Computed values

NH3* dissociation to NH2* + H* on the TiN(100) surface exposing both N and Ti / RPBE//rev-vdW-DF2 / activation barrier from the adsorbed reactant: 1.10 eV / energy of the transition state relative to the gas-phase reactant: 0.73 eV
a-SiO2 slab with 4.1 surface OH per nm², reaction O-H* + Ru(tmm)(CO)3 → O-Ru(CO)3(tmm·H)* (Ru(tmm)(CO)3 = tricarbonyl(trimethylenemethane)ruthenium) at a full inhibitor layer of (dimethylamino)trimethylsilane (bound by SiMe3(NMe2) + H* → SiC3H9* + C2H7N; 2.8 per nm²), 1.45 nm² periodic slab model / HSE06-D3(BJ)//r²SCAN+rVV10 (remark: not checked against measurements; an unconfirmed saddle; one patch of a glass that a learned potential made; the slab has a lower form) / transition-state energy (relative to the separated reactants): 2.55 eV / activation barrier (from the adsorbed state): 3.12 eV / shift of the transition-state energy by the inhibitor (inhibited less uninhibited surface, each at its best site): 2.43 eV
amorphous multicomponent oxide with In, Ga and Zn cations in a mole ratio of 4:1:1, O atom (bonded to 1 In, 2 Ga and 1 Zn at 1.90 to 2.17 Å), non-defective cell, melt-quench realization 4 / LAK on r²SCAN geometries (remark: such values missed their lab check; a learned potential made the glass) / quadrupole coupling C_Q of ¹⁷O: 2.95 MHz
gas-phase reaction Si(CH3)3(N(CH3)2) + Si(OH)(NH2)3 → Si(CH3)3(OSi(NH2)3) + HN(CH3)2, second reactant: a molecular model of a silanol on nitride; surface modeled: silicon nitride / PBE0-D3(BJ)//ωB97X-D3(BJ) (remark: not checked against measurements) / reaction enthalpy at 298 K: -67.5 kJ/mol
interstitial F in a metal/insulator/metal stack of amorphous SiO2 between W(110) electrodes, with 1.8 more O per nm², N = 8.8×10¹³ cm⁻², 1.6 Å from the electrode's outermost plane at interface 1 / HSE06 (remark: one site in one model; not checked against measurements) / formation energy at the electrode's Fermi level (against F2 molecules): -3.76 eV
interstitial H in amorphous In-Ga-Zn-O with an In:Ga:Zn atomic ratio of 3:1:2, q = -1, H attached to an O that binds Zn at 2.09 Å, In at 2.21 Å and In at 2.39 Å, with the second-nearest O 1.93 Å from H / r²SCAN (remark: a learned potential made the glass; this method's wavenumbers just missed their lab check) / harmonic O-H stretch wavenumber: 3594 cm-1 / O-H bond length: 0.972 Å / Bader charge of H: 0.57 e
a-InGaZnO4 cooled at a rate of 3 × 10¹² K/s, In atom (bonded to 6 O; 3.98 Å from the defect) at an O vacancy (charge +2; the missing O was bonded to 1 In, 2 Ga and 1 Zn; nearest metals In at 2.2 Å, Zn at 2.4 Å, Ga at 2.5 Å, Ga at 2.8 Å and In at 3.1 Å) / r²SCAN (remark: such values missed their lab check, which had only other elements; a learned potential made the glass) / quadrupole coupling C_Q of ¹¹⁵In: -88 MHz / field-gradient asymmetry η: 0.62
bixbyite indium oxide, fluorine-magnesium pair (FO–MgIn), lowest-energy configuration for each charge state / DD-r²SCAN (remark: not checked against measurements) / relaxation volume (charge +1, Fermi level at the valence band top): -1.5 Å³ / relaxation volume (charge +1, Fermi level at the conduction band bottom): 4.2 Å³